First-principles data

| Compound | Case | Functional | Pair binding energy (Fermi level at the host's own trapped hole's level, energy released on pairing) [eV] | Pair binding energy (E_F = E_v + E_g/2, energy released on pairing) [eV] | Pair binding energy (neutral defects, energy released on pairing) [eV] |
|---|---|---|---|---|---|
| baddeleyite-type hafnium oxide | substitutional Ta on the Hf site next to substitutional Sn on the Hf site (Ta_Hf–Sn_Hf) | DFT-HSE06 | 0.05 | 0.10 | 0.12 |